Computed values

Crystal	Symmetry	Case	Theory	Remark	Result
TaPt3	Fm-3m	-	PBEsol+SOC	-	heat of formation -0.41 eV atom⁻¹
Ag₃SiTe₄	I-42m, No. 121	-	HSE06	doubtful: it includes the strain energy of another functional's geometry	heat of formation -0.12 eV atom⁻¹
Mn7Ru	Im-3m	-	r2SCAN	doubtful	heat of formation 0.17 eV atom⁻¹
ZnTe	F-43m	-	r2SCAN	-	ΔE relative to P63mc (form 1) -2.79 meV per atom
HSbS₂	C2/m, No. 12	-	SCAN+rVV10	-	average electron effective mass 0.40 m_0
CdSrRb₂P₂	P-4m2, No. 115	-	PET-OMAD-S (machine-learned potential)	-	lowest zone-center optical phonon frequency (negative if imaginary) 54.88 cm-1
AuNiCr₂	P4/mmm, No. 123	+1.2% [110] uniaxial strain	PBEsol	-	lattice constant a 3.639 Å; lattice parameter c 3.893 Å; volumetric mass density 11.58 g/cm^3; average nearest-neighbor distance 2.558 Å; shortest Cr–neighbor distance in the first coordination shell 2.558 Å; d_max from Cr to its first coordination shell 2.665 Å
GaSeF	C2/m, No. 12	-	PBEsol	-	theoretical band gap 2.09 eV
VLi₃O₄	P2/c, No. 13	-3% strain along [010], no Poisson relaxation	HSE06	-	average nearest-neighbor distance 1.851 Å; shortest V–neighbor distance in the first coordination shell 1.715 Å; d_max from V to its first coordination shell 1.849 Å
Ti2Fe2Co2AlGa	P-4m2	on the lattice of Ti2Fe2Ir2AlGa	r2SCAN	-	average nearest-neighbor distance 2.575 Å; mean Co-site bond distance (CN = 8) 2.578 Å
GeSiC	Ima2, No. 46	pressure: 4.5 GPa	r2SCAN	-	atomic volume 13.1 Å³ per atom
Cu₂Mn	Pnma, No. 62	cell parameters taken from MnPt₂	BEEF-vdW	-	magnetization M 0.00 μB/atom
DyCsO₂	R-3m, No. 166	-	OFR2	-	⟨vF⟩ 0.544 10⁵ m/s; spin polarization near EF -100 %; largest single-site spin moment (m_max) 4.761 Bohr magnetons
C10H8As3O6Nb	C2	-	PBEsol	doubtful: it includes the strain energy of another functional's geometry	heat of formation -0.17 eV atom⁻¹
TaNi₂ScO₆	R3, No. 146	-	r2SCAN	-	atomic volume 10.8 Å³ per atom
Cu₂RhTi	I4/mmm, No. 139	-1.5% [100] uniaxial strain	r2SCAN-L	-	DOS within ~0.2 eV of EF 0.419 states/eV per atom; ⟨vF⟩ 3.750 10⁵ m/s
Ga₂K₂As₃	P2₁/c, No. 14	+2.25% strain along [100], no Poisson relaxation	HSE06	-	average nearest-neighbor distance 2.712 Å; shortest K–neighbor distance in the first coordination shell 3.199 Å; d_max from K to its first coordination shell 3.798 Å
K2InBiBr6	R3	-	TM	-	theoretical minimum direct band gap 1.733 eV
SmO2	C2/m	-	HSE06	-	largest single-site spin moment (m_max) 4.900 Bohr magnetons
InCuAu₂Co	P3m1, No. 156	-	r2SCAN	-	magnetization M 0.37 μB/atom
CH₇P₇Se₄	Pc, No. 7	-	HSE06+D3(BJ)	-	average electron effective mass 1.71 m_0
TlIF₆	R-3m, No. 166	-	LDA	-	average electron effective mass 1.24 m_0
rutile MoO₂	P4₂/mnm, No. 136	-	SCAN	doubtful: the cells may differ in a second way, such as a distortion that only some of them made, so their differences needn't come from the stated change	magnetization M 0.67 μB/atom
MoW₅N₆	P3m1, No. 156	-	MACE-MPA-0 (machine-learned potential)	-	atomic volume 11.9 Å³ per atom
C₁₀H₈N₂O₂Te	P-1, No. 2	-	SevenNet-l3i5+D3(BJ) (machine-learned potential)	doubtful: it relaxed to a cell whose proportions differ from the given one's by over 8%; without LO-TO splitting	highest phonon wavenumber at q = 0 (without LO–TO splitting) 3157 cm-1
Al₂Ta₄CN	P-31m, No. 162	-	PET-OMat-S (machine-learned potential)	-	atomic volume 14.3 Å³ per atom
Fe₂RuSr₃Se₉	P-3m1, No. 164	-	PBEsol	doubtful	magnetization M 0.33 μB/atom
MnMg₂TeO₆	P1, No. 1	ferromagnetic alignment	HSE06	-	largest single-site spin moment (m_max) 4.554 Bohr magnetons
Sr6AsP2At3	C2/m	-1% uniaxial strain along [100]	HSE06	-	theoretical band gap 2.22 eV
TaYMgPbO₆	F-43m, No. 216	-	optB86b-vdW	-	average electron effective mass 0.79 m_0
Al₄Au₃AgO₈	Imm2, No. 44	-	r2SCAN	-	atomic volume 11.1 Å³ per atom
IrCo₅Ti₆	Immm, No. 71	+1% [010] uniaxial strain	PET-OMat-S (machine-learned potential)	-	atomic volume 13.7 Å³ per atom